{"formula": "C13H13NO2", "sg": "P2_1, No. 4", "xc": "r²SCAN+rVV10", "number of electrons in occupied 2p states per N atom": 4.1, "occupied N 2p band centre relative to the VBM [eV]": -5.57}
{"formula": "CsRe6S8Br3", "sg": "P2_1/c, No. 14", "xc": "DFT (r2SCAN)", "number of electrons in occupied 5p states per Cs atom": 6.0, "occupied Cs 5p band centre relative to the VBM [eV]": -7.83, "number of electrons in occupied 5d states per Re atom": 5.5, "occupied Re 5d band centre relative to the VBM [eV]": -3.14, "number of electrons in occupied 3p states per S atom": 4.4, "occupied S 3p band centre relative to the VBM [eV]": -3.21}